Computed values

compound	system	theory	remark	result
monoclinic ZrO₂	(Ge_Zr–N_O) defect complex, in its lowest form at each charge	r²SCAN	not checked against measurements	lowest principal value of the elastic dipole (positive if it expands the crystal) (charge +1, Fermi level at the valence band top) -4.4 eV; middle principal value of the elastic dipole (positive if it expands the crystal) (charge +1, Fermi level at the valence band top) -2.5 eV; highest principal value of the elastic dipole (positive if it expands the crystal) (charge +1, Fermi level at the valence band top) 2.4 eV
ferroelectric orthorhombic HfO₂	(Al_Hf–N_O) defect complex, charge +1, spin 1/2, on the O site with 3 Hf at a mean 2.10 Å, about C1 symmetry, nucleus: Hf with 7 O at 2.09 to 2.29 Å, 3.12 Å from the atom with the most spin	PBEsol on HSE06 geometries	the electron may be partly the host's own	net spin on the atom (in its Voronoi cell) 0.009 electrons